DFT results

When the initial uptake of bis(diethylamino)silane with no inhibitor on bare Cu(111) versus amorphous SiO2 with 4.1 OH per nm² (precursor at 10 Pa) is calculated with transition-state theory on rev-vdW-DF2//r2SCAN+rVV10 (no better than guessing on published processes) (remark: this method missed its lab check on sticking probabilities; first steps on ideal surfaces, not a film's selectivity; one patch of a glass that a learned potential made; the reference surface relaxed to a lower form; the slab has a lower form; this approach missed its lab check on selectivity; uptake on Cu(111) may be too high), the log10 of the Cu(111)/SiO2 uptake rate ratio at 150 °C is 0.4, the log10 of the Cu(111)/SiO2 uptake rate ratio at 250 °C is 1.7 and the log10 of the Cu(111)/SiO2 uptake rate ratio at 350 °C is 2.7.